Computed values

With optB88-vdW, we obtain for a Re substitutional on W (Re_W) in Ti₃WAl₂ [P4/mmm, #123] (1-in-4 replacement) (remark: doubtful: it includes the strain energy of another functional's geometry) a substitution energy of -0.76 eV. With r2SCAN+D3(BJ)-ATM+SOC, we obtain for a Ga substitutional on Al (Ga_Al) in Zr₆InAl [Pm3̄, #200] (1-in-4 replacement) a substitution energy of -0.25 eV. Calculations on a Ta substitutional on Cu (Ta_Cu) in rhombohedral LaCuO₃ (1-in-8 replacement) with PET-OMat-S (machine-learned potential) yield a substitution energy of -8.14 eV. With rVV10, we obtain for a Bi substitutional on Te (Bi_Te) (site 5 of 5) in Ge₂Sb₄Se₃Te₅ [Cm, #8] (1-in-15 replacement) a substitution energy of 0.51 eV. Calculations on a Sn substitutional on In (Sn_In) (site 1 of 4) in In₄GaAlSb₆ [C2, #5] (1-in-12 replacement) with PBEsol yield a substitution energy of 0.09 eV. With r2SCAN+D3(BJ), we obtain for a Mg substitutional on Ge (Mg_Ge) in rutile GeO₂ (1-in-8 replacement) a substitution energy of 2.09 eV. Calculations on a Sn substitutional on Nb (Sn_Nb) (6-fold site) in Ba₅Nb₄O₁₅ [P3̄m1, #164] (1-in-4 replacement) with HSE06 (remark: doubtful: it includes the strain energy of another functional's geometry) yield a substitution energy of 7.14 eV. Calculations on an In substitutional on Ga (In_Ga) (site 3 of 4) in Ga₆PSb₅ [Pmm2, #25] (1-in-24 replacement) with SOGGA11 (remark: doubtful: it includes the strain energy of another functional's geometry) yield a substitution energy of 0.29 eV. Calculations on an In substitutional on Au (In_Au) in YbAu₄ [C2/m, #12] (1-in-24 replacement) with PBEsol yield a substitution energy of -0.14 eV. With AM05, we obtain for a Ni substitutional on Sn (Ni_Sn) in rocksalt SnTe [Fm3̄m, #225] (1-in-16 replacement) a substitution energy of 1.28 eV. Calculations on a Sb substitutional on Si (Sb_Si) (site 1 of 2) in MoSi₇C₈ [I4̄m2, #119] (1-in-14 replacement) with r2SCAN+D3(BJ)-ATM yield a substitution energy of 4.01 eV. Calculations on a Mn substitutional on Sn (Mn_Sn) in stannite-type Cu₂CdSnS₄ (1-in-4 replacement) with r2SCAN yield a substitution energy of -0.55 eV. With mBEEF, we obtain for P substituting for Se (next to 1 Ag and 3 Pt) in Pt2AgSe4 [P2/m] (1 in 16) (remark: doubtful: it includes the strain energy of another functional's geometry) a substitution energy of 0.48 eV. With HSE06, we obtain for a Ge substitutional on In (Ge_In) (next to 4 Sb) in InAlPSb [R3m, #160] (1-in-8 replacement) (remark: doubtful: it includes the strain energy of another functional's geometry) a substitution energy of 0.92 eV. With r2SCAN+SOC, we obtain for a W substitutional on vanadium (W_V) (site 4 of 4) in V₁₅Rh [Pm3̄m, #221] (1-in-30 replacement) (remark: doubtful: it includes the strain energy of another functional's geometry) a substitution energy of -0.01 eV. Calculations on an Al substitutional on Ge (Al_Ge) (site 1 of 11) in SnGe₁₁ [Pm, #6] (1-in-44 replacement) with optB86b-vdW (remark: doubtful: it includes the strain energy of another functional's geometry) yield a substitution energy of 0.04 eV. Calculations on Mn substituting for Ni (next to 5 Co, 2 Fe and 5 Ni) in Fe2Co3Ni4 [C2/m] (1 in 16) with HSE06 (remark: doubtful: it includes the strain energy of another functional's geometry) yield a substitution energy of 0.15 eV. Calculations on Zn substituting for B in CuHg2BSe4 [I-4] (1 in 5) with PBEsol+D3(BJ) (remark: doubtful: it includes the strain energy of another functional's geometry) yield a substitution energy of -0.55 eV. Calculations on a Ga substitutional on Si (Ga_Si) in ZrCo₃Si₂ [P6/mmm, #191] (1-in-12 replacement) with vdW-DF2 (remark: doubtful: it includes the strain energy of another functional's geometry) yield a substitution energy of 0.78 eV. With MACE-MPA-0 (machine-learned potential), we obtain for Zn substituting for Ag in Au5Ag [P-6m2] (1 in 4) a substitution energy of -0.21 eV. With MACE-MPA-0 (machine-learned potential), we obtain for a Cd substitutional on Au (Cd_Au) (site 2 of 2) in MgAu₆Ag [P6̄m2, #187] (1-in-18 replacement) a substitution energy of -0.17 eV. Calculations on a Mo substitutional on Ta (Mo_Ta) (15-fold site) in Ta₃GaC [Cmcm, #63] (1-in-18 replacement) with r2SCAN+SOC (remark: doubtful: it includes the strain energy of another functional's geometry) yield a substitution energy of 0.79 eV. With PBEsol, we obtain for a Se substitutional on N (Se_N) (site 2 of 2) in wurtzite-derived BeSiN₂ (1-in-32 replacement) (remark: doubtful: the cell isn't fully relaxed) a substitution energy of 6.90 eV. With mBEEF, we obtain for a Si substitutional on Sn (Si_Sn) in CaSnO₃ [R3̄, #148] (1-in-8 replacement) (remark: doubtful: it includes the strain energy of another functional's geometry) a substitution energy of -2.02 eV. With r2SCAN+SOC, we obtain for Ga substituting for Ti in Ti2Ag [I4/mmm] (1 in 18) (remark: doubtful: it includes the strain energy of another functional's geometry) a substitution energy of -0.54 eV. With HSE06, we obtain for a Se substitutional on P (Se_P) (site 2 of 3) in CuSi₂P₃ [Cc, #9] (1-in-18 replacement) a substitution energy of 1.12 eV. With HSE06, we obtain for a Pt substitutional on Co (Pt_Co) in B2 CoAl [Pm3̄m, #221] (1-in-16 replacement) a substitution energy of -0.74 eV. With r2SCAN+rVV10, we obtain for an Ag substitutional on Rh (Ag_Rh) in ScMnRh₂ [P4/mmm, #123] (1-in-16 replacement) a substitution energy of 1.17 eV. Calculations on an Y substitutional on Hf (Y_Hf) in a sheet of Hf₃S₄Se₂ (1-in-12 replacement) with r2SCAN+D3(BJ) (remark: doubtful) yield a substitution energy of 0.17 eV. Calculations on a Nb substitutional on Zr (Nb_Zr) (next to 4 Hf, 4 Zn and 4 Zr) in HfZr₄Zn₃ [P4/mmm, #123] (1-in-16 replacement) with N12 (remark: doubtful: it includes the strain energy of another functional's geometry) yield a substitution energy of 0.57 eV. With PET-MAD-S 1.6 (machine-learned potential), we obtain for an I substitutional on S (I_S) (next to 1 Mo and 2 Nb) in NbMo₂ReS₈ [Pmm2, #25] (1-in-16 replacement) (remark: doubtful: it includes the strain energy of another functional's geometry) a substitution energy of 1.08 eV. Calculations on In substituting for Sb in Sn4SbAs2 [I-42m] (1 in 5) with mBEEF (remark: doubtful: it includes the strain energy of another functional's geometry) yield a substitution energy of -0.15 eV.